DFT results

formula	case	theory	remark	transition level above valence band of 4H-SiC (0/-1) [eV]	transition level above valence band of 4H-SiC (-1/-2) [eV]
Si dangling bond (backed by three C) with B in place of the Si near the interface of SiO2 on the polar faces of 4H-SiC (model 3)	distance from interface 1 0.7 Å, within 4H-SiC, (0001) Si-face in contact with SiO2	r2SCAN meta-GGA	one site in one model; one charge is only metastable; the same calculation in HSE06 missed its lab check	2.65	3.31